Simulation summary

BaLi₂MgO₈P₂ [#147] / r2SCAN+U, scaled to measurement / r2SCAN+U-derived photon energy of Mn(II) emission 2.06 eV
BeGe₂N₄Zn [#7] / r2SCAN+U, scaled to measurement / r2SCAN+U-derived photon energy of Mn(II) emission 2.03 eV
Mg₂S₃Zn [#36] / r2SCAN+U, scaled to measurement / r2SCAN+U-derived photon energy of Mn(II) emission 2.31 eV
olivine-type Mg2SiS4 [Pnma] / r2SCAN+U, scaled to measurement / r2SCAN+U-derived photon energy of Mn(II) emission 1.80 eV